We ran HSE06 on Gd on Ge's site in rutile GeO2 in P42/mnm and found that its distance between Gd and its nearest neighbor O in the +1 charge state is 2.05 angstrom, its displacement of Gd from the lattice site in charge state +1 is 0.45 angstrom, its distance between Gd and its nearest neighbor O in the 0 charge state is 2.06 angstrom, its displacement of Gd from the lattice site in charge state 0 is 0.39 angstrom, its distance between Gd and its nearest neighbor O in the -1 charge state is 2.10 angstrom and its displacement of Gd from the lattice site in charge state -1 is 0.31 angstrom.

We ran HSE06 on gadolinium on the beryllium site in wurtzite beryllium oxide in P6<sub>3</sub>mc and found that its distance between Gd and its nearest neighbor O in the +1 charge state is 2.05 angstrom, its displacement of Gd from the lattice site in charge state +1 is 0.02 angstrom, its distance between Gd and its nearest neighbor O in the 0 charge state is 2.10 angstrom, its displacement of Gd from the lattice site in charge state 0 is 0.12 angstrom, its distance between Gd and its nearest neighbor O in the -1 charge state is 2.07 angstrom and its displacement of Gd from the lattice site in charge state -1 is 0.39 angstrom.

We ran HSE06 on gadolinium on the magnesium site in ordered Mg<sub>0.5</sub>Zn<sub>0.5</sub>O in Pmc2<sub>1</sub> (alloy with an ordered atomic arrangement) and found that its distance between Gd and its nearest neighbor O in the +1 charge state is 2.15 angstrom and its displacement of Gd from the lattice site in charge state +1 is 0.08 angstrom.

We ran r2SCAN on Gd on Zr's site in Pb2ZrTiO6 in R3m (remark: this charge state isn't settled) and found that its distance between Gd and its nearest neighbor O in the +1 charge state is 2.14 angstrom, its displacement of Gd from the lattice site in charge state +1 is 0.30 angstrom, its distance between Gd and its nearest neighbor O in the -1 charge state is 2.15 angstrom and its displacement of Gd from the lattice site in charge state -1 is 0.18 angstrom.